Computed values

## Cu in Fm3̄m, No. 225, substitutional-interstitial Ta-B pair (Ta on the Cu site), cell with 108 lattice sites, defect–defect distance 2.44 Å, 3 bridging host atoms, B 6-fold coordinated to Cu
RPBE on rescaled r²SCAN geometries results
remark: not checked against measurements; the lone B has another site of nearly the same energy
binding energy (positive for attraction): 0.400 eV